Al replacing Si at the (211) twin in C11b-structured WSi2 (1 solute atom per 0.85 nm²) was studied in r2SCAN (remark: not checked against measurements), where its as-cleaved fracture-surface segregation energy relative to substitutional solute in bulk WSi2 (negative = attractive) equals 0.21 eV. Within DD-r²SCAN, O on As's site next to Si on Al's site in zinc-blende AlAs [F-43m] (in its lowest form at each charge) (remark: the pair may not be bound; not checked against measurements) is found to have a ΔV_rel (q = +2, EF = EV) of -7.3 Å^3, a relaxation volume for q = +2, EF at the CBM of -13.2 Å^3, a lowest (most negative or least positive) strain derivative of the formation energy among defect orientations, (001) biaxial tension, charge state +2, Fermi level at the valence band maximum of -3 meV/%, an upper bound over defect orientations of the formation energy change per unit tensile biaxial strain in the (001) plane, charge +2, Fermi level at VBM of 118 meV/%, a strain derivative of the defect formation energy for uniaxial stress along [110] (tensile strain positive), charge state +2, EF at the VBM, minimum over defect orientations of -13 meV/% and an upper limit over orientations of the formation energy vs. tensile strain slope, uniaxial stress along [110], charge +2, Fermi energy at the valence band edge of 113 meV/%. Within r²SCAN on r²SCAN+rVV10 geometries, intact adsorbed HfCl4 on bare hexagonal La2O3(0001) surface (at a coverage of 0.83/nm²) is found to have an E_vac(with adsorbate) − E_vac(without adsorbate) of 0.98 eV. Ti on Mg's site next to a vacancy of O in MgO [Fm-3m] (in its lowest form at each charge) was studied in r2SCAN (remark: the supercell may bias an open shell's anisotropy; not checked against measurements), where its lowest principal elastic dipole moment at charge -1 and EF = Ev (positive sign: defect expands the lattice) equals 4.9 eV, its middle of the three eigenvalues of the elastic dipole P, charge state q = -1, Fermi level pinned at the VBM, P > 0 for expansion equals 10.4 eV and its largest eigenvalue of the defect force-dipole tensor at charge -1, with the Fermi level at the valence band edge (positive when the defect expands the lattice) equals 10.4 eV. A surface F atom (bonded to Al; 0.1 Å below the adsorbate-free surface's top heavy atom; one of 5 alike) beside intact adsorbed pyridine on AlN(0001) surface with three F atoms per four surface Al atoms (at a coverage of 1.00/nm²) was studied in r²SCAN on r²SCAN+rVV10 geometries (remark: the slab has an unscreened polarization field; a bond of the surface opens), where its ground-state QTAIM charge of F equals -0.85 e, its Q_Bader of F (final state, incl. core-hole charge) equals -0.01 e and its spread of initial-state F 1s binding-energy shifts over like sites (maximum minus minimum) equals 0.49 eV. An O atom (bonded to 3 In and 1 Zn; 2.94 Å from the defect) at an O vacancy (charge 0; the missing O was bonded to 5 Zn; nearest metals Zn at 1.7 Å, Zn at 1.8 Å, Zn at 2.0 Å, Zn at 2.1 Å and Zn at 2.5 Å) in amorphous In-Zn-O with In:Zn = 1:2 was studied in r2SCAN (remark: not checked against measurements; a learned potential made the glass; it may ionize in a larger cell; with the core hole its sign may differ), where its O 1s binding energy shift without final-state effects, relative to the O average in the defect-free film equals 0.11 eV and its initial-state contribution to the O 1s binding energy shift, referenced to the same atom with no defect present equals -0.13 eV. The reaction O-H* + InCl3 → O-InCl2* + HCl (first ligand exchange) on hydroxylated wurtzite ZnO(0001), with 5.6 bridging OH per nm² (1.08 nm² cell) was studied in r²SCAN+rVV10 (remark: not checked against measurements; includes a rearrangement of the surface; the polar slab has an unscreened field), where its ΔE_ads of the pre-reaction complex (negative when bound) equals -2.97 eV. Within r2SCAN, a V_O-C_Si pair in α-quartz SiO2 [P3_221, #154] (total magnetization (μB): 1 for q = -1, 0 for q = -2) (remark: it has rearranged away from the named sites; one charge would lose its carrier to a band; such barriers missed their lab check, and real ones can be far lower) is found to have a classical e⁻ capture barrier (CCD curve crossing, q_initial = -1) of 0.37 eV and a Marcus activation energy for electron capture by the defect in charge state -1 of 0.35 eV. (La, P) co-doped monoclinic HfO2 (P21/c) with 3.12% La and 3.12% P on the cation sites (zero external stress, random alloy modelled by one Hf30LaPO64 SQS) was studied in r²SCAN+rVV10 (remark: not checked against measurements), where its average high-frequency dielectric constant ε∞ equals 4.47. Within optB88-vdW on rev-vdW-DF2 geometries, an ordered monolayer of the phosphonic acid C6H2F5O3P (R-PO(OH)2 → RPO3H* + ½ H2, R = pentafluorophenyl) on bare TiN(100) (2.8 molecules per nm², 1 per cell) (remark: not checked against measurements) is found to have a reaction energy per molecule relative to the uncoated surface and gas-phase molecules (negative = favorable) of -3.49 eV. Within HSE06 on r²SCAN geometries, an O atom (bonded to 3 In and 1 Ga; 2.55 Å from the defect) at interstitial H (charge +1; as a hydroxyl; nearest metals Ga at 2.4 Å, Zn at 2.4 Å, Zn at 2.6 Å, In at 2.6 Å and In at 2.7 Å) in a-InGaZnO (In:Ga:Zn = 3:2:1) (remark: such values missed their lab check; a learned potential made the glass; the sign means little, as η is near 1) is found to have a ¹⁷O C_Q of 3.58 MHz. An In atom (neighbours O at 2.00, 2.06, 2.07 and 2.14 Å; nearest metal Zn at 3.34 Å; 2.29 Å from the defect) at an O vacancy (charge +2; the missing O was bonded to 1 In, 1 Ga and 1 Zn; nearest metals Zn at 1.8 Å, In at 2.3 Å, Ga at 2.5 Å, Ga at 3.5 Å and In at 4.0 Å) in amorphous InGaZnO4 of low density (5.24 g/cm³) was studied in LAK ΔSCF on r²SCAN geometries (remark: not checked against measurements; a learned potential made the glass; includes a lasting rearrangement of the glass; without the cell's charged background, about 0.2 eV higher per unit of positive charge), where its XPS chemical shift ΔEb of the In 3d level relative to its mean in the defect-free film equals 0.35 eV. a free-standing (110) film of 8 cation layers cut from polar orthorhombic (Pca21) ZrO2 (polar axis c, with 3 × (O replaced by 2 F) on each face per 37 Å² cell) was studied in r²SCAN+rVV10 (remark: not checked against measurements; it may have no barrier to the lower form; only metastable; the k-mesh can miss a band edge), where its electron affinity from the bulk CBM, averaged over both surfaces equals 5.35 eV. An O atom (bonded to 2 In and 1 Zn; 3.83 Å from the defect) at interstitial H (charge -1; as H on metal; nearest metals In at 1.8 Å, Zn at 2.7 Å, In at 2.8 Å, Zn at 2.9 Å and Zn at 2.9 Å) in amorphous In-Zn-O with In:Zn = 1:5 was studied in r2SCAN (remark: such values missed their lab check; a learned potential made the glass; usually not the lowest form at this charge; includes a lasting rearrangement of the glass), where its ¹⁷O C_Q equals 4.66 MHz and its quadrupolar asymmetry parameter ηQ equals 0.55. the gas-phase ion-pair formation e⁻ + S(NHMe)(NEtMe) → S(NHMe)⁻ + NEtMe⁺ (rearranged) + e⁻ was studied in r²SCAN-D4//ωB97X-D3(BJ) (remark: not checked against measurements), where its reaction threshold energy from thermochemistry at 0 K equals 6.22 eV. the aqueous reaction S(O)2(OH)(OOH) + Si(OH)3(GeH3) → H2SO4 + Si(OH)3(OGeH3) (undissociated molecules at 1 mol/L in pure water, no explicit solvent) was studied in PBE0-D3(BJ)/SMD//B3LYP-D4 (remark: checked against only a few measurements), where its change in Gibbs energy on reaction at 25 °C equals -470.9 kJ mol⁻¹. F on O's site in ZrSiO4 [I41/amd] (charge 0, spin 1/2, about Cs symmetry, nucleus: Si with 4 O at 1.63 to 1.64 Å, 3.65 Å from the atom with the most spin) was studied in r²SCAN on HSE06 geometries (remark: this charge is never the stable one), where its ∫(ρ↑ − ρ↓) dV over the atom's Voronoi cell equals 0.003 electrons. Within r2SCAN, a Li_i-In_Hf pair in baddeleyite-type HfO2 (charge state 0) (remark: such values missed their lab check) is found to have an initial-state ΔEB(O 1s) w.r.t. perfect crystal (avg. of 2 atoms at r = 1.8 Å from defect center, lower-valued of 2 site types at this r) of -0.11 eV, an initial-state chemical shift of the oxygen 1s binding energy, referenced to the perfect lattice, for the atom with the higher value of 2 distinct kinds lying 1.8 Å from the centre of the defect of 0.01 eV, an O 1s XPS binding energy shift from the pristine host (initial-state approximation, one atom 2.4 Å away from the defect center) of -0.33 eV, an O 1s XPS binding energy shift from the pristine host (initial-state approximation, one atom 2.8 Å away from the defect center) of 0.17 eV, an initial-state O 1s ΔBE referenced to the defect-free host (1 atom, distance to defect center 2.9 Å, algebraic minimum over 2 nonequivalent sites at that distance) of -0.13 eV and an initial-state chemical shift of the oxygen 1s binding energy, referenced to the perfect lattice, for the atom with the higher value of 2 distinct kinds lying 2.9 Å from the centre of the defect of 0.11 eV. Within HSE06, tetragonal (P42/nmc) ZrO2 with V on 3.12% of the cation sites and N on 1.56% of the anion sites (stress-free, one quasi-random Zr31VO63N cell) (remark: not checked against measurements) is found to have a theoretical electronic band gap (counting any defect levels) of 4.3 eV. interstitial O near the interface of SiO2 on 4H-SiC(11-20) (1.0 Å into the amorphous SiO2 from interface 2, bonded to 2 Si at charge +2, bonded to 2 Si at charge -2) was studied in TASK (remark: one site in one model; its rebonding leaves an atom further out short of a bond; the same calculation in HSE06 missed its lab check), where its effective correlation energy U_eff at charge state -1 equals -1.12 eV. the reaction Ni(CH2CHCH2)(Cp)* → Ni(CH2CHCH)(Cp)* + H* on Ni-terminated δ-Ni2Si(100) (axes b < a < c) precovered with 22.9 Ni per nm² (1.05 nm² cell) was studied in harmonic transition-state theory on r²SCAN+rVV10//rev-vdW-DF2 (remark: the same calculation in rev-vdW-DF2 missed its lab check on clean surfaces' barriers; the barrier may be too high, as the path starts above the reactants' lowest state; may include the slab's own magnetism; the program warned about an electronic state; may be too fast, as any rise to the separated fragments isn't counted), where its reactive sticking coefficient at 300 °C (log10) equals 0.0. W_Si in 4H-SiC [P6_3mc, #186] (quasicubic Si position in the 4H lattice, charge q = +1, 1 unpaired e⁻, free-carrier scattering omitted, defects at 1E20/cm3) was studied in PBEsol (partly with r²SCAN force constants) + T-matrix and Boltzmann transport (remark: the same calculation in r2SCAN missed its lab check on dopants that give free carriers; leaves out scattering by the defect's spin or reorientation; rough, as its electronic state depends on the k-points; the force constants are rough; sensitive to a small gap between the defect's levels), where its average mass-only phonon-defect scattering rate at 2 THz equals 4.2 ns⁻¹, its average mass-only phonon-defect scattering rate at 3 THz equals 56 ns⁻¹, its average mass-only phonon-defect scattering rate at 4 THz equals 710 ns⁻¹, its average mass-only phonon-defect scattering rate at 6 THz equals 110 ns⁻¹, its average mass-only phonon-defect scattering rate at 8 THz equals 59 ns⁻¹ and its average mass-only phonon-defect scattering rate at 12 THz equals 68 ns⁻¹. Within RPBE ΔSCF on r²SCAN+rVV10 geometries, an O atom (in a molecule with no bond to the surface; bonded to C and Si) of intact adsorbed SiMe3(OEt) on Ru(0001)-p(2×2)-O (θ = 1/4, hcp sites) (at a coverage of 0.99/nm²) (remark: its lab check passed, but had no case like this) is found to have an O 1s core-level binding energy relative to EF (calibrated against one experimental peak) of 531.73 eV. the gas-phase protolysis Ti(OH)2I2 + H2O → Ti(OH)3I + HI was studied in PBE0-D3(BJ)//ωB97X-D3(BJ) (remark: the same calculation in ωB97M-V missed its lab check on activation energies; the saddle lies below the separated products), where its enthalpy barrier at 298 K with respect to the free reactants on the singlet potential energy surface equals 11.8 kJ mol⁻¹. Within r2SCAN, Ge-doped BP (F-43m, 6.25% of B sites substituted, 2.7×10²¹ cm⁻³) (regularly spaced neutral dopants, constrained to the pristine r2SCAN cell) (remark: the same calculation in HSE06 missed its lab check) is found to have a spin–orbit coupling (SOC) correction to the optical mass for rigid-band filling of the pure host to the same electron density of 0.0 %. Within B3LYP-D4/C-PCM, the second intermediate minimum on the reaction profile for Si–N scission by HF2⁻ in the water-solvated silicon nitride model cluster Si(OH)3-NH2 (no further explicit waters, etchant at 1 mol/L, associative path; at this point: adduct) is found to have a Si–N distance to the leaving group of 1.975 Å, a Si–F bond distance (new bond) of 1.719 Å and a ∠(new bond, bond to LG) of 176 degrees. the gas-phase reaction RuOF4 + HI → RuOF3I + HF was studied in CCSD(T)//ωB97X-D3(BJ) (remark: the same calculation in ωB97M-V missed its lab check on activation energies; part of the path wasn't followed, so the barrier may be higher; its basis overbinds saddles with such heavy atoms, so the barrier is probably too low), where its enthalpy barrier at 298 K with respect to the free reactants on the singlet potential energy surface equals 32.3 kJ mol⁻¹. Co5 cluster adsorbed on clean alpha-MoO3(010) (lowest-energy geometry found, no chemical reaction with the support) was studied in PBEsol (remark: the same calculation in r2SCAN+rVV10 missed its lab check; an atom lies within the surface; the flat form isn't level), where its ΔE per atom relative to bulk metal equals 1.12 eV, its binding energy per atom relative to free atoms (positive = bound) equals 4.70 eV and its energy cost of dividing into two surface-bound clusters with 3 and 2 atoms equals 0.22 eV. SiGe (F-43m) with Be on 3.12% of the Ge sites (7.3×10²⁰ cm⁻³) (ordered alloy, periodic array of neutral dopants, at the undoped r2SCAN lattice, no spin-orbit coupling) was studied in TASK on r²SCAN geometries (remark: the same calculation in HSE06 missed its lab check), where its optical m* for p-type carriers equals 0.326 m₀ and its unscreened Drude plasma energy equals 2.49 eV. Within r²SCAN+rVV10, one Cl2 molecule in OH-containing amorphous SiO2 (OH/Si molar ratio 1/6, cell composition Si36O75H6) (at one cell's bottleneck, in a ring of 10 Si and 10 O atoms, centred 1.65 Å from the nearest atom of the undisturbed glass, closest contact Cl to H 2.58 Å, at the transition state) (remark: the glass is a bond-switching model) is found to have a Bader charge q_mol of the molecule of 0.02 e, a molecular bond length of 1.971 Å, a max. atomic displ. (host atoms) of 2.94 Å, a ΔE_strain of the amorphous host of 1.05 eV and a residual E_strain (gas removed) of 0.35 eV. Within HSE06 (partly with r²SCAN force constants) + T-matrix and Boltzmann transport, Cd_In in bixbyite In2O3 [Ia-3, #206] (C2 site of the In sublattice, net charge -1, 1x10^20 defects per cm^3, ignoring scattering by free electrons and holes) (remark: the same calculation in r2SCAN missed its lab check on dopants that give free carriers; the defect's scattering is probably a little low) is found to have a reduction in lattice thermal conductivity at 300 K of 3.5 % and an added lattice thermal resistivity Δ(1/κL) at 300 K of 2.8 m K/kW. An O atom (bonded to 3 In; 3.43 Å from the defect) at an O vacancy (charge 0; the missing O was bonded to 4 In; nearest metals In at 1.7 Å, In at 1.9 Å, In at 2.3 Å, In at 2.4 Å and Ga at 3.5 Å) in amorphous In-Ga-O with In:Ga = 2:1 was studied in r2SCAN (remark: not checked against measurements; a learned potential made the glass; it may ionize in a larger cell; with the core hole its sign may differ), where its O 1s binding energy shift without final-state effects, relative to the O average in the defect-free film equals -0.20 eV and its initial-state contribution to the O 1s binding energy shift, referenced to the same atom with no defect present equals -0.10 eV.